Calculated properties

Q: What does r2SCAN meta-GGA give for germanium (space group Fd-3m) (under uniaxial compression along [111], all other stress components relaxed)?
A: The ε<sub>trans</sub> (⊥ load, ⊥ [1-10]) at ε<sub>axial</sub> = −0.8% is 0.1 %, the ε<sub>trans</sub> (⊥ load, ⊥ [1-10]) at ε<sub>axial</sub> = −2% is 0.3 %, the ε<sub>trans</sub> (⊥ load, ⊥ [1-10]) at ε<sub>axial</sub> = −4% is 0.7 %, the ε<sub>trans</sub> (⊥ load, ⊥ [1-10]) at ε<sub>axial</sub> = −6% is 1.1 %, the ε<sub>trans</sub> (⊥ load, ⊥ [1-10]) at ε<sub>axial</sub> = −8% is 1.6 % and the ε<sub>trans</sub> (⊥ load, ⊥ [1-10]) at ε<sub>axial</sub> = −10% is 2.3 %.